Computed values

transition-state theory with Eckart tunneling on ωB97M-V//ωB97X-D3(BJ) run on gas-phase reaction C6H5NH2 + Si(CH3)(OSiH3)3 → CH4 + Si(OSiH3)3(NHC6H5), second reactant: a molecular model of a methyl; surface modeled: a low-k organosilicate (remark: not checked against measurements) finished: decadic logarithm of the fraction of reactive collisions in the infinite-pressure limit at 100 °C = -34.7, decadic logarithm of the fraction of reactive collisions in the infinite-pressure limit at 200 °C = -29.2, decadic logarithm of the fraction of reactive collisions in the infinite-pressure limit at 300 °C = -25.4, decadic logarithm of the fraction of reactive collisions in the infinite-pressure limit at 400 °C = -22.7